Relaxed structures from a DFT study of CH3OH adsorbed on Ir(211) precovered with 1.6 (EtCp) per nm²

They can include metastable forms and reference structures, such as a clean host or a free molecule. Learned potentials proposed many of the starting structures, and made any amorphous part.

A slab (C22H31Ir120O), relaxed in rev-vdW-DF2 with the first 60 atoms held:
174
Lattice="13.643 0 0 -2.7286 13.3674 0 0 0 25" pbc="T T F"
Ir 6.822 0 6
Ir -0.273 1.337 6
Ir 6.276 2.674 6
Ir -0.819 4.01 6
Ir 5.73 5.347 6
Ir -1.364 6.684 6
Ir 5.184 8.02 6
Ir -1.91 9.357 6
Ir 4.639 10.694 6
Ir -2.456 12.031 6
Ir 2.183 0.446 6.788
Ir 8.732 1.782 6.788
Ir 1.637 3.119 6.788
Ir 8.186 4.456 6.788
Ir 1.091 5.792 6.788
Ir 7.64 7.129 6.788
Ir 0.546 8.466 6.788
Ir 7.094 9.803 6.788
Ir 0 11.139 6.788
Ir 6.549 12.476 6.788
Ir 11.187 0.891 7.575
Ir 4.093 2.228 7.575
Ir 10.642 3.565 7.575
Ir 3.547 4.901 7.575
Ir 10.096 6.238 7.575
Ir 3.002 7.575 7.575
Ir 9.55 8.912 7.575
Ir 2.456 10.248 7.575
Ir 9.004 11.585 7.575
Ir 1.91 12.922 7.575
Ir 0 0 8.363
Ir 6.549 1.337 8.363
Ir -0.546 2.674 8.363
Ir 6.003 4.01 8.363
Ir -1.091 5.347 8.363
Ir 5.457 6.684 8.363
Ir -1.637 8.02 8.363
Ir 4.912 9.357 8.363
Ir -2.183 10.694 8.363
Ir 4.366 12.031 8.363
Ir 9.004 0.446 9.151
Ir 1.91 1.782 9.151
Ir 8.459 3.119 9.151
Ir 1.364 4.456 9.151
Ir 7.913 5.792 9.151
Ir 0.819 7.129 9.151
Ir 7.367 8.466 9.151
Ir 0.273 9.803 9.151
Ir 6.822 11.139 9.151
Ir -0.273 12.476 9.151
Ir 4.366 0.891 9.938
Ir 10.914 2.228 9.938
Ir 3.82 3.565 9.938
Ir 10.369 4.901 9.938
Ir 3.274 6.238 9.938
Ir 9.823 7.575 9.938
Ir 2.729 8.912 9.938
Ir 9.277 10.248 9.938
Ir 2.183 11.585 9.938
Ir 8.732 12.922 9.938
Ir 13.343 1.328 10.721
Ir 6.245 2.672 10.718
Ir 12.795 4.011 10.711
Ir 5.702 5.338 10.713
Ir 12.253 6.675 10.712
Ir 5.156 8.014 10.72
Ir 11.707 9.358 10.713
Ir 4.608 10.691 10.713
Ir 11.162 12.023 10.717
Ir 4.061 13.36 10.723
Ir 2.16 0.442 11.457
Ir 8.702 1.775 11.454
Ir 1.605 3.113 11.457
Ir 8.155 4.447 11.454
Ir 1.062 5.79 11.456
Ir 7.607 7.123 11.456
Ir 0.517 8.462 11.461
Ir 7.063 9.796 11.463
Ir -0.02 11.129 11.457
Ir 6.521 12.473 11.457
Ir 11.195 0.895 12.295
Ir 4.097 2.216 12.285
Ir 10.649 3.541 12.284
Ir 3.544 4.915 12.28
Ir 10.101 6.241 12.269
Ir 3.003 7.583 12.298
Ir 9.556 8.919 12.261
Ir 2.456 10.245 12.333
Ir 9.001 11.608 12.285
Ir 1.908 12.914 12.289
Ir 6.549 1.345 13.113
Ir 13.092 2.683 13.095
Ir 6.005 4.015 13.142
Ir 12.548 5.339 13.15
Ir 5.46 6.673 13.092
Ir -1.638 8.021 13.089
Ir 4.921 9.365 13.096
Ir 4.377 12.025 13.121
Ir -2.726 13.364 13.111
Ir -2.181 10.689 13.165
Ir 8.957 0.434 13.751
Ir 1.879 1.783 13.791
Ir 8.432 3.122 13.775
Ir 1.346 4.453 13.776
Ir 7.901 5.801 13.779
Ir 0.771 7.114 13.763
Ir 7.36 8.449 13.797
Ir 0.25 9.795 13.796
Ir 6.808 11.134 13.781
Ir -0.33 12.466 13.759
Ir 3.719 3.547 14.495
Ir 10.253 4.892 14.495
Ir 9.181 10.222 14.495
Ir 4.305 0.9 14.566
Ir 10.817 2.244 14.611
Ir 3.228 6.192 14.592
Ir 9.758 7.546 14.553
Ir 2.686 8.881 14.597
Ir 2.143 11.598 14.581
Ir 8.683 12.898 14.593
H 6.431 8.088 15.672
H 11.774 8.589 15.722
H 0.825 1.67 15.89
H -1.168 6.432 16.217
O 11.14 8.06 16.274
C 3.092 12.479 16.342
C 5.445 0.552 16.36
H 0.009 4 16.365
H 4.126 12.148 16.448
H -1.197 12.556 16.434
H 6.175 1.345 16.527
C 10.185 1.414 16.548
C 12.1 0.035 16.618
C 3.97 6.507 16.639
C 2.53 6.673 16.582
C 2.255 8.14 16.581
C 3.542 8.811 16.62
C 7.921 13.363 16.554
C 12.513 1.426 16.685
C 11.345 2.258 16.722
C 4.581 7.813 16.652
C 6.018 8.085 16.747
H -0.44 10.18 16.671
C 4.047 0.617 16.753
H 9.176 1.702 16.84
C 0.262 1.896 16.844
H 6.02 10.257 16.769
C 1.929 11.731 16.781
C 11.885 7.014 16.944
H 4.497 5.61 16.968
H 1.815 5.95 16.973
H 1.334 8.549 17.001
H 3.725 9.826 16.965
C 0.843 12.639 16.959
H 7.311 12.559 16.966
H 10.006 12.59 16.975
H 11.34 3.28 17.098
H 3.541 1.494 17.154
C 0.429 3.374 17.172
H 6.547 7.232 17.202
H 1.921 10.725 17.189
H 1.498 3.621 17.254
C -0.556 12.248 17.289
H 11.145 6.367 17.43
C 6.414 9.42 17.369
H 7.51 9.518 17.376
H 0.761 1.266 17.6
C -0.763 10.761 17.553
H -1.103 7.475 17.701
H -1.826 10.538 17.726
H -0.063 3.639 18.122
H -0.902 12.851 18.149
H 6.042 9.515 18.401
H -0.193 10.418 18.431

A slab (C22H31Ir120O), relaxed in rev-vdW-DF2 with the first 60 atoms held:
174
Lattice="13.643 0 0 -2.7286 13.3674 0 0 0 25" pbc="T T F"
Ir 6.822 0 6
Ir -0.273 1.337 6
Ir 6.276 2.674 6
Ir -0.819 4.01 6
Ir 5.73 5.347 6
Ir -1.364 6.684 6
Ir 5.184 8.02 6
Ir -1.91 9.357 6
Ir 4.639 10.694 6
Ir -2.456 12.031 6
Ir 2.183 0.446 6.788
Ir 8.732 1.782 6.788
Ir 1.637 3.119 6.788
Ir 8.186 4.456 6.788
Ir 1.091 5.792 6.788
Ir 7.64 7.129 6.788
Ir 0.546 8.466 6.788
Ir 7.094 9.803 6.788
Ir 0 11.139 6.788
Ir 6.549 12.476 6.788
Ir 11.187 0.891 7.575
Ir 4.093 2.228 7.575
Ir 10.642 3.565 7.575
Ir 3.547 4.901 7.575
Ir 10.096 6.238 7.575
Ir 3.002 7.575 7.575
Ir 9.55 8.912 7.575
Ir 2.456 10.248 7.575
Ir 9.004 11.585 7.575
Ir 1.91 12.922 7.575
Ir 0 0 8.363
Ir 6.549 1.337 8.363
Ir -0.546 2.674 8.363
Ir 6.003 4.01 8.363
Ir -1.091 5.347 8.363
Ir 5.457 6.684 8.363
Ir -1.637 8.02 8.363
Ir 4.912 9.357 8.363
Ir -2.183 10.694 8.363
Ir 4.366 12.031 8.363
Ir 9.004 0.446 9.151
Ir 1.91 1.782 9.151
Ir 8.459 3.119 9.151
Ir 1.364 4.456 9.151
Ir 7.913 5.792 9.151
Ir 0.819 7.129 9.151
Ir 7.367 8.466 9.151
Ir 0.273 9.803 9.151
Ir 6.822 11.139 9.151
Ir -0.273 12.476 9.151
Ir 4.366 0.891 9.938
Ir 10.914 2.228 9.938
Ir 3.82 3.565 9.938
Ir 10.369 4.901 9.938
Ir 3.274 6.238 9.938
Ir 9.823 7.575 9.938
Ir 2.729 8.912 9.938
Ir 9.277 10.248 9.938
Ir 2.183 11.585 9.938
Ir 8.732 12.922 9.938
Ir 13.342 1.339 10.731
Ir 6.256 2.665 10.723
Ir 12.804 4.002 10.723
Ir 5.704 5.343 10.723
Ir 12.253 6.673 10.727
Ir 5.157 8.01 10.717
Ir 11.703 9.359 10.712
Ir 4.61 10.696 10.72
Ir 11.161 12.025 10.717
Ir 4.075 13.364 10.718
Ir 7.621 7.12 11.446
Ir -0.033 11.133 11.448
Ir 2.152 0.448 11.451
Ir 8.711 1.771 11.479
Ir 1.614 3.127 11.478
Ir 8.173 4.444 11.452
Ir 1.068 5.777 11.485
Ir 0.512 8.45 11.464
Ir 7.061 9.802 11.454
Ir 6.519 12.483 11.477
Ir 1.915 12.933 12.244
Ir 11.187 0.899 12.287
Ir 4.1 2.25 12.278
Ir 10.653 3.567 12.33
Ir 3.546 4.904 12.282
Ir 10.102 6.235 12.298
Ir 3.007 7.565 12.31
Ir 9.553 8.893 12.278
Ir 2.461 10.224 12.271
Ir 9.01 11.602 12.275
Ir 13.639 -0.001 13.124
Ir 6.543 1.341 13.139
Ir -0.538 2.673 13.138
Ir 6.002 4.015 13.129
Ir -1.086 5.342 13.109
Ir 5.463 6.684 13.137
Ir 11.995 8.033 13.098
Ir 4.913 9.346 13.112
Ir 11.456 10.694 13.148
Ir 4.352 12.028 13.146
Ir 7.857 5.789 13.748
Ir 1.893 1.737 13.758
Ir 8.422 3.14 13.763
Ir 0.78 7.155 13.779
Ir 7.339 8.462 13.769
Ir 0.244 9.813 13.778
Ir 6.787 11.101 13.756
Ir -0.305 12.463 13.776
Ir 8.943 0.424 13.896
Ir 1.312 4.452 13.92
Ir 4.279 0.822 14.494
Ir 2.671 8.941 14.524
Ir 9.172 10.224 14.488
Ir 2.065 11.586 14.49
Ir 10.824 2.214 14.567
Ir 3.744 3.493 14.555
Ir 10.305 4.92 14.591
Ir 3.215 6.24 14.557
Ir 9.727 7.602 14.603
Ir 8.646 12.858 14.557
H -0.315 7.052 15.825
C 9.121 0.435 16.075
C 1.536 4.514 16.099
H 6.638 3.604 16.214
H -2.118 13.34 16.202
C 9.75 1.763 16.374
C 2.575 3.469 16.369
C 2.245 5.807 16.403
H 4.953 10.209 16.444
C 7.485 12.817 16.37
H 8.116 0.236 16.469
H 0.53 4.357 16.512
C 9.53 5.391 16.549
C 9.094 6.817 16.547
H -1.013 9.348 16.505
C 10.978 5.397 16.619
C 3.64 5.54 16.64
C 11.449 0.133 16.681
C 11.152 1.584 16.657
H 2.304 2.464 16.697
H 9.153 2.599 16.736
C 3.852 4.075 16.669
C 11.419 6.779 16.687
C 10.272 7.637 16.716
H 4.997 8.442 16.692
O 3.1 9.24 16.721
H 7.266 11.804 16.715
H 1.738 6.68 16.809
H 8.089 7.123 16.839
C -0.822 7.206 16.829
H 2.694 10.137 16.76
H 8.894 4.61 16.963
H 11.6 4.58 16.986
C 4.521 9.375 17.018
H 4.319 6.226 17.149
H 10.293 8.664 17.078
C 0.298 0.167 17.239
H 11.775 2.3 17.197
C 6.337 3.889 17.235
H 6.429 4.984 17.312
C -0.61 8.652 17.259
H 0.289 1.259 17.386
H 4.84 2.333 17.397
H 0.463 8.865 17.362
H 9.872 11.834 17.352
C 4.911 3.426 17.521
H -0.306 6.498 17.501
C 9.838 12.926 17.512
H -1.672 13.108 17.914
H 7.037 3.437 17.955
H 4.643 9.525 18.101
H -1.095 8.861 18.226
H 4.662 3.643 18.58
H 9.572 13.083 18.578

A slab (C22H31Ir120O), relaxed in rev-vdW-DF2 with the first 60 atoms held:
174
Lattice="13.643 0 0 -2.7286 13.3674 0 0 0 25" pbc="T T F"
Ir 6.822 0 6
Ir -0.273 1.337 6
Ir 6.276 2.674 6
Ir -0.819 4.01 6
Ir 5.73 5.347 6
Ir -1.364 6.684 6
Ir 5.184 8.02 6
Ir -1.91 9.357 6
Ir 4.639 10.694 6
Ir -2.456 12.031 6
Ir 2.183 0.446 6.788
Ir 8.732 1.782 6.788
Ir 1.637 3.119 6.788
Ir 8.186 4.456 6.788
Ir 1.091 5.792 6.788
Ir 7.64 7.129 6.788
Ir 0.546 8.466 6.788
Ir 7.094 9.803 6.788
Ir 0 11.139 6.788
Ir 6.549 12.476 6.788
Ir 11.187 0.891 7.575
Ir 4.093 2.228 7.575
Ir 10.642 3.565 7.575
Ir 3.547 4.901 7.575
Ir 10.096 6.238 7.575
Ir 3.002 7.575 7.575
Ir 9.55 8.912 7.575
Ir 2.456 10.248 7.575
Ir 9.004 11.585 7.575
Ir 1.91 12.922 7.575
Ir 0 0 8.363
Ir 6.549 1.337 8.363
Ir -0.546 2.674 8.363
Ir 6.003 4.01 8.363
Ir -1.091 5.347 8.363
Ir 5.457 6.684 8.363
Ir -1.637 8.02 8.363
Ir 4.912 9.357 8.363
Ir -2.183 10.694 8.363
Ir 4.366 12.031 8.363
Ir 9.004 0.446 9.151
Ir 1.91 1.782 9.151
Ir 8.459 3.119 9.151
Ir 1.364 4.456 9.151
Ir 7.913 5.792 9.151
Ir 0.819 7.129 9.151
Ir 7.367 8.466 9.151
Ir 0.273 9.803 9.151
Ir 6.822 11.139 9.151
Ir -0.273 12.476 9.151
Ir 4.366 0.891 9.938
Ir 10.914 2.228 9.938
Ir 3.82 3.565 9.938
Ir 10.369 4.901 9.938
Ir 3.274 6.238 9.938
Ir 9.823 7.575 9.938
Ir 2.729 8.912 9.938
Ir 9.277 10.248 9.938
Ir 2.183 11.585 9.938
Ir 8.732 12.922 9.938
Ir 6.79 0.003 10.711
Ir 13.345 1.338 10.719
Ir 6.25 2.67 10.718
Ir 12.805 4.006 10.721
Ir 5.704 5.348 10.732
Ir 12.256 6.676 10.726
Ir 5.164 8.011 10.723
Ir 11.707 9.351 10.724
Ir 4.612 10.681 10.725
Ir 11.161 12.025 10.719
Ir 8.699 1.776 11.443
Ir -0.02 11.13 11.445
Ir 2.15 0.445 11.452
Ir 1.61 3.126 11.476
Ir 8.159 4.459 11.456
Ir 1.072 5.78 11.481
Ir 7.621 7.135 11.477
Ir 0.531 8.454 11.452
Ir 7.07 9.783 11.483
Ir 6.512 12.459 11.459
Ir 11.191 0.883 12.242
Ir 4.098 2.246 12.276
Ir 10.641 3.588 12.271
Ir 3.548 4.909 12.288
Ir 10.104 6.245 12.316
Ir 3.013 7.576 12.331
Ir 9.55 8.903 12.284
Ir 2.461 10.245 12.297
Ir 9.016 11.561 12.275
Ir 1.911 12.904 12.277
Ir 6.54 1.339 13.148
Ir 13.086 2.675 13.14
Ir 6.002 4.009 13.129
Ir -1.089 5.353 13.136
Ir 5.469 6.683 13.143
Ir -1.634 8.025 13.134
Ir 4.913 9.349 13.106
Ir -2.18 10.693 13.132
Ir 4.352 12.041 13.092
Ir 10.903 13.355 13.134
Ir 0.217 9.801 13.747
Ir 8.968 0.446 13.77
Ir 1.871 1.742 13.754
Ir 8.428 3.092 13.777
Ir 7.887 5.756 13.763
Ir 0.786 7.152 13.764
Ir 6.783 11.17 13.774
Ir -0.307 12.474 13.767
Ir 1.305 4.435 13.896
Ir 7.314 8.469 13.923
Ir 4.258 0.867 14.487
Ir 10.825 2.171 14.48
Ir 10.301 4.836 14.533
Ir 8.626 12.947 14.488
Ir 3.735 3.497 14.559
Ir 3.187 6.223 14.57
Ir 9.75 7.535 14.562
Ir 2.667 8.932 14.591
Ir 9.205 10.281 14.554
Ir 2.084 11.613 14.603
H 5.674 11.098 15.826
C 1.479 4.446 16.072
C 7.543 8.548 16.103
H 6.605 3.87 16.217
H -0.979 7.697 16.223
C 2.564 3.454 16.367
C 2.114 5.771 16.375
C 8.609 7.532 16.384
C 8.221 9.86 16.396
H 7.639 0.029 16.47
H 9.027 3.933 16.547
H 0.474 4.248 16.467
H 6.541 8.372 16.518
C 1.899 9.402 16.549
C 1.442 10.822 16.546
C 3.347 9.43 16.612
C 9.622 9.636 16.634
H 2.334 2.442 16.705
C 3.803 4.128 16.681
O 9.811 4.497 16.736
C 3.515 5.583 16.658
H 8.367 6.53 16.739
H 1.521 6.608 16.741
C 9.869 8.178 16.675
C 3.767 10.818 16.682
C 2.607 11.659 16.72
H 7.687 10.723 16.788
H 0.432 11.116 16.83
C 5.163 11.267 16.823
H 10.996 2.773 16.99
H 1.278 8.614 16.969
H 3.983 8.622 16.978
H 10.284 10.35 17.127
H 2.611 12.685 17.084
C 6.295 4.109 17.248
H 4.141 6.296 17.201
C -1.28 8.05 17.223
H -1.201 9.149 17.219
C 5.355 12.724 17.223
H 6.426 12.97 17.281
H 4.911 2.448 17.384
H 6.316 5.206 17.355
C 4.903 3.542 17.527
C 10.753 3.719 17.514
H 10.88 6.498 17.5
C 10.945 7.593 17.549
H 5.682 10.579 17.514
H 11.663 4.324 17.603
H 7.028 3.687 17.956
H -0.571 7.661 17.972
H 4.896 12.938 18.202
H 10.326 3.517 18.507
H 4.641 3.724 18.589
H 10.702 7.876 18.594
